Calculated properties

Crystal & System & Theory & Remark & Total electron-impact ionization cross section at 15 eV [Å²] & Total electron-impact ionization cross section at 20 eV [Å²] & Total electron-impact ionization cross section at 30 eV [Å²] & Total electron-impact ionization cross section at 50 eV [Å²] & Total electron-impact ionization cross section at 70 eV [Å²] & Total electron-impact ionization cross section at 100 eV [Å²] \\
\hline
gaseous WF5(NCO) & name: pentafluoro(isocyanato)tungsten & binary-encounter-Bethe (BEB) theory on G0W0 levels//ωB97X-D3(BJ) & not checked against measurements & 0.260 & 2.10 & 6.46 & 11.1 & 13.1 & 14.0 \\
gaseous ReO3F & name: fluorotrioxorhenium & binary-encounter-Bethe (BEB) theory on G0W0 levels//ωB97X-D3(BJ) & not checked against measurements & 0.357 & 2.00 & 4.93 & 7.96 & 9.11 & 9.54 \\
gaseous BF2(OH) & name: difluoro(hydroxy)borane & binary-encounter-Bethe (BEB) theory on G0W0 levels//ωB97X-D3(BJ) & not checked against measurements & 0.0411 & 0.696 & 2.42 & 4.34 & 5.16 & 5.53 \\
gaseous c-C3F6O & name: hexafluoropropylene oxide & binary-encounter-Bethe (BEB) theory on G0W0 levels//ωB97X-D3(BJ) & not checked against measurements & 0.118 & 1.25 & 4.83 & 9.23 & 11.2 & 12.2 \\